Calculated properties

[r2SCAN] hexagonal As₄IKO₆ (P6/mmm) (remark: without LO-TO splitting): highest-frequency Γ mode without LO–TO splitting = 795 1/cm
[HISS] monoclinic CsLiMgO₂ (C2/m) (remark: without LO-TO splitting): highest-frequency Γ mode without LO–TO splitting = 588 1/cm